First-principles data

gas-phase reaction GaMe2(NiPr2) → GaMe2(NHiPr) + propene
functional: transition-state theory on CCSD(T)//PBE0-D3(BJ)
remark: not checked against measurements
log10 of the high-pressure rate constant in s⁻¹ (200 °C): -17.5
log10 of the high-pressure rate constant in s⁻¹ (300 °C): -12.1
log10 of the high-pressure rate constant in s⁻¹ (400 °C): -8.3

gas-phase reaction SeH(NiPr2) → Se + HNiPr2
functional: transition-state theory on ωB97M-V//PBE0-D3(BJ)
remark: not checked against measurements; the products need a change of spin
log10 of the high-pressure rate constant in s⁻¹ (200 °C): -2.4
log10 of the high-pressure rate constant in s⁻¹ (300 °C): 0.3
log10 of the high-pressure rate constant in s⁻¹ (400 °C): 2.2